DFT results

La2GeSi2 (Cmcm) was studied in HSE06 hybrid DFT, where its sizes of the largest moments within atomic spheres (La) equals 0.12 μB. Within r2SCAN meta-GGA, Y6CP2Te3 (C2/m) is found to have an interband ε2 (0.5 eV) of 1.6, an interband ε2 (0.75 eV) of 0.54, an interband ε2 (1 eV) of 0.59, an interband ε2 (1.25 eV) of 0.87, an interband ε2 (1.5 eV) of 0.93 and an interband ε2 (2 eV) of 5.9.